Computed values

Rb3NbF8 in P63mc by r²SCAN -> E_f -3.3 eV atom⁻¹
SrPt2Ga2 in I4/mmm by r²SCAN -> E_f -0.9 eV atom⁻¹